Simulation summary

IrGaScFeO6 (P31m, no. 157)
functional: DFT (r2SCAN)
ρ_calc: 6.97 g/cc
ΔE vs. competing phases: 104 meV atom⁻¹
atomisation energy per atom: 5.59 eV/atom

Mo2WN6 (Cmcm, no. 63)
functional: r²SCAN+rVV10
ρ_calc: 9.01 g/cc
ΔE vs. competing phases: 32 meV atom⁻¹
atomisation energy per atom: 5.94 eV/atom

CoFe14Ge (Cmmm, no. 65)
functional: DFT (r2SCAN)
ρ_calc: 8.04 g/cc
ΔE vs. competing phases: 14 meV atom⁻¹
atomisation energy per atom: 4.67 eV/atom
Fermi-level density of states: 0.49 per eV per atom

IrSb2O5 (P21/c, no. 14)
functional: r²SCAN+rVV10
ρ_calc: 8.75 g/cc
ΔE vs. competing phases: 100 meV atom⁻¹
atomisation energy per atom: 4.69 eV/atom
Fermi-level density of states: 0.13 per eV per atom

BaZrNbSe5 (P-6)
functional: DFT (r2SCAN)
ρ_calc: 5.07 g/cc
ΔE vs. competing phases: 299 meV atom⁻¹
atomisation energy per atom: 4.65 eV/atom
Fermi-level density of states: 0.32 per eV per atom

TaRuO4 (I41md, no. 109)
functional: DFT (r2SCAN)
ρ_calc: 8.54 g/cc
ΔE vs. competing phases: 33 meV atom⁻¹
atomisation energy per atom: 6.49 eV/atom

NbAgO4 (P-1, no. 2)
functional: DFT (r2SCAN)
ρ_calc: 5.34 g/cc
ΔE vs. competing phases: 19 meV atom⁻¹
atomisation energy per atom: 5.18 eV/atom

Os8TaC (Cmcm, no. 63)
functional: DFT (r2SCAN)
ρ_calc: 20.77 g/cc
ΔE vs. competing phases: 116 meV atom⁻¹
atomisation energy per atom: 8.07 eV/atom
Fermi-level density of states: 0.55 per eV per atom

HfNiNd2As2F4 (P3m1, no. 156)
functional: hybrid DFT (HSE06)
ρ_calc: 7.80 g/cc
ΔE vs. competing phases: 37 meV atom⁻¹

VSb3S6 (C2/m, no. 12)
functional: r²SCAN+rVV10
ρ_calc: 4.41 g/cc
ΔE vs. competing phases: 16 meV atom⁻¹
atomisation energy per atom: 3.72 eV/atom

hollandite-type manganese dioxide
functional: r²SCAN+U
ρ_calc: 4.27 g/cc
ΔE vs. competing phases: 8 meV atom⁻¹
measured: density 4.21 g/cm³ (α)

Mo6NiTe6 (C2/m, no. 12)
functional: r²SCAN+rVV10
ρ_calc: 7.33 g/cc
ΔE vs. competing phases: 34 meV atom⁻¹
atomisation energy per atom: 4.51 eV/atom
Fermi-level density of states: 0.26 per eV per atom

Ti3B2 (Cmmm, no. 65)
functional: DFT (r2SCAN)
ρ_calc: 4.58 g/cc
ΔE vs. competing phases: 56 meV atom⁻¹
atomisation energy per atom: 5.95 eV/atom
Fermi-level density of states: 0.74 per eV per atom

FeGe2 (C2/m)
functional: DFT (r2SCAN)
ρ_calc: 6.88 g/cc
ΔE vs. competing phases: 245 meV atom⁻¹
atomisation energy per atom: 3.93 eV/atom
Fermi-level density of states: 0.54 per eV per atom
measured: FeGe2 (tetragonal, I4/mcm): density 7.7 g/cm³

MnYSr2O5 (Cmcm, no. 63)
functional: r²SCAN+U
ρ_calc: 4.88 g/cc
ΔE vs. competing phases: 167 meV atom⁻¹

CuSn2Bi3 (P3m1)
functional: r²SCAN+rVV10
ρ_calc: 8.68 g/cc
ΔE vs. competing phases: 54 meV atom⁻¹
atomisation energy per atom: 3.07 eV/atom
Fermi-level density of states: 0.24 per eV per atom

Rh7Mn9Li7O32 (R3m, no. 160)
functional: r²SCAN+U
ρ_calc: 5.17 g/cc
ΔE vs. competing phases: 10 meV atom⁻¹

Y2CaBa2C3 (P21/m, no. 11)
functional: DFT (r2SCAN)
ρ_calc: 3.56 g/cc
ΔE vs. competing phases: 67 meV atom⁻¹
atomisation energy per atom: 4.88 eV/atom
Fermi-level density of states: 0.44 per eV per atom

InGe3N3 (C2/m)
functional: DFT (r2SCAN)
ρ_calc: 5.29 g/cc
ΔE vs. competing phases: 141 meV atom⁻¹
atomisation energy per atom: 4.04 eV/atom

ZrNbO4 (P-1)
functional: DFT (r2SCAN)
ρ_calc: 6.00 g/cc
ΔE vs. competing phases: 59 meV atom⁻¹
atomisation energy per atom: 7.12 eV/atom

Sr2CoN2 (I4/mmm)
functional: DFT (r2SCAN)
ρ_calc: 4.70 g/cc
ΔE vs. competing phases: -3 meV atom⁻¹
atomisation energy per atom: 4.26 eV/atom

Al3LaTe6 (Cc, no. 9)
functional: r²SCAN+rVV10
ρ_calc: 4.53 g/cc
ΔE vs. competing phases: 53 meV atom⁻¹
atomisation energy per atom: 3.86 eV/atom

pentavanadium trisilicide (V5Si3) (Pnma, no. 62)
functional: DFT (r2SCAN)
ρ_calc: 5.30 g/cc
ΔE vs. competing phases: 168 meV atom⁻¹
atomisation energy per atom: 5.12 eV/atom
Fermi-level density of states: 0.72 per eV per atom
measured: V5Si3 (I4/mcm): density 5.27 g/cm³

Na2OsF7 (P21/c)
functional: DFT (r2SCAN)
ρ_calc: 5.07 g/cc
ΔE vs. competing phases: 92 meV atom⁻¹
atomisation energy per atom: 4.02 eV/atom

Nb2SnSe4 (R-3m, no. 166), no spin
functional: r²SCAN+rVV10
ρ_calc: 6.48 g/cc
atomisation energy per atom: 4.85 eV/atom
Fermi-level density of states: 0.633 per eV per atom

ScNiZn3Bi4 (R3m)
functional: r²SCAN+rVV10
ρ_calc: 7.92 g/cc
ΔE vs. competing phases: 280 meV atom⁻¹
atomisation energy per atom: 2.71 eV/atom
Fermi-level density of states: 0.48 per eV per atom

GeSiSe4 (P21/c)
functional: r²SCAN+rVV10
ρ_calc: 4.30 g/cc
ΔE vs. competing phases: 0 meV atom⁻¹
atomisation energy per atom: 3.68 eV/atom

GaSrO (R-3m, no. 166)
functional: DFT (r2SCAN)
ρ_calc: 5.00 g/cc
ΔE vs. competing phases: 73 meV atom⁻¹
atomisation energy per atom: 4.42 eV/atom
Fermi-level density of states: 0.09 per eV per atom

CaSr4O5 (I4/m, no. 87)
functional: DFT (r2SCAN)
ρ_calc: 4.73 g/cc
ΔE vs. competing phases: 20 meV atom⁻¹
atomisation energy per atom: 5.35 eV/atom

MoGe3P5 (P-1, no. 2)
functional: r²SCAN+rVV10
ρ_calc: 4.68 g/cc
ΔE vs. competing phases: 108 meV atom⁻¹
atomisation energy per atom: 4.11 eV/atom
Fermi-level density of states: 0.11 per eV per atom

GaScO (R-3, no. 148)
functional: DFT (r2SCAN)
ρ_calc: 5.12 g/cc
ΔE vs. competing phases: 83 meV atom⁻¹
atomisation energy per atom: 5.52 eV/atom
Fermi-level density of states: 0.12 per eV per atom

GaInPb2Te5 (Cmc21, no. 36)
functional: r²SCAN+rVV10
ρ_calc: 6.42 g/cc
ΔE vs. competing phases: 120 meV atom⁻¹
atomisation energy per atom: 3.04 eV/atom